{"compound": "substitutional Mo at the Al site 4.3 Å below the Al/Rh-terminated RhAl(110) surface", "method": "RPBE on rescaled rev-vdW-DF2 geometries", "remark": "the same calculation in rev-vdW-DF2 missed its lab check on pure metals", "substitution energy of Mo for Al relative to bulk Mo and bulk Al [eV]": 3.37}